Pb₂SSe, atomically thin sheet / PBE0@PBE (remark: doubtful) / ionisation energy 4.90 eV
Cu2FeSnSe4 in I-42m / DFT-HSE06 / computed E_gap 1.01 eV [observed: Cu2FeSnSe4 (stannite, I-42m): band gap = 1.1 eV (sputtered and selenized film)]
Ga4PAs3 in Cm / DFT-PBE / volume 23.0 Å³/atom
RuCo₂IrSi₈ in Pmmm, orthorhombic / DFT-PBE / density of states within about 0.4 eV of the Fermi energy 0.386 states/eV per atom
CuPS₂ in Amm2, orthorhombic / DFT-PBEsol / computed E_gap 0.00 eV
Fe₃AuAlB₇ in Pm, monoclinic / rSCAN / density of states within about 0.4 eV of the Fermi energy 0.296 states/eV per atom / spin polarisation near the Fermi level -2.85 % / maximum local spin moment 0.550 μ_B
MgSnTa₂O₈ in Amm2, orthorhombic, biaxially strained by +0.5% in the (010) plane / DFT-PBE / volume 14.2 Å³/atom
CsCl-type ErZn / PET-OMat-S (machine-learned potential) / volume 22.1 Å³/atom